tetragonal CO₂ in P4₂/mnm, at 6 gigapascals by LDA => softest optical mode frequency at q = 0 (negative if unstable) 171.8 cm^-1
orthorhombic MnAl in Imma, FM by AM05 (remark: doubtful: it includes the strain energy of another functional's geometry) => formation energy -0.19 eV per atom; vs measured: MnAl (phase not stated): formation enthalpy -43.4 kJ/mol
rutile SnO₂, biaxially strained by -2.25% in the (100) plane by r2SCAN => hole conductivity effective mass (directional harmonic mean) 1.615 m₀, strain-induced change in total energy 11.56 meV/atom, mean in-plane stress σ∥ (positive = tensile) -6.482 GPa
Mn4Fe2GeSi in P-4m2 by MACE-MPA-0 (machine-learned potential) => Voigt–Reuss–Hill shear modulus 84.15 GPa, Hill Young's modulus EH 212.0 GPa, elastic constant C11 294.4 GPa, elastic constant C12 26.79 GPa, elastic constant C13 119.2 GPa, elastic constant C33 204.0 GPa
triclinic C₁₈H₁₄O₂S₂ in P-1, at 2 gigapascals by HSE06+D3(BJ) => calculated Eg 1.30 eV
tetragonal YNiO₂ in P4/mmm, in the LaNiO₂ lattice by HISS (remark: doubtful) => elastic constant C11 242.6 GPa, elastic constant C12 132.6 GPa, elastic constant C13 -7.60 GPa, elastic constant C33 221.2 GPa, elastic constant C44 -0.10 GPa, maximum local spin moment 1.008 μ_B
rhombohedral SrZnSi₂O₆ in R-3 by r2SCAN => formation energy -2.67 eV per atom
Ga3B2P2Sb3 in I-4m2 by r2SCAN => formation energy 0.08 eV per atom
IrHgS4 in P2/m by SevenNet-0 (machine-learned potential) => average volume per atom 20.1 Å³ per atom
rhombohedral PbSe in R3m by revTPSS => calculated minimum direct band gap 1.628 eV; vs measured: PbSe (rocksalt, Fm-3m): smallest direct gap 0.29 eV (300 K)
K3Tl2Br5 in I4/mmm by HSEsol => calculated Eg 3.32 eV
tetragonal Ti₃VRu₄ in P4/mmm, in the Ti₃VFe₄ lattice by PBEsol => mean distance to the closest neighbouring atom 2.506 Å, average distance from the Ru site to the atoms in its nearest-neighbour shell 2.615 Å
orthorhombic Sn₃GeSi₂ in C222₁ by PET-OMat-S (machine-learned potential) => polycrystalline longitudinal sound velocity 4.426 km/s, aggregate shear-wave velocity VS 2.642 km/s, Debye temperature from elastic wave velocities 284.4 K
rhombohedral Cs₄CrSnBr₁₂ in R-3m by MACE-MPA-0 (machine-learned potential) => formation energy -1.39 eV per atom
C8H6N2O2S4 in P-1 by r2SCAN+D3(BJ) => hole conductivity effective mass (directional harmonic mean) 0.810 m₀
tetragonal CrPt₂In in P4/mmm by r2SCAN => mass per unit volume 14.22 g/cm^3, mean distance to the closest neighbouring atom 2.813 Å, lattice parameter a 4.123 Å, c-axis lattice parameter 3.828 Å, average distance from the In site to its 12 nearest neighbors 2.847 Å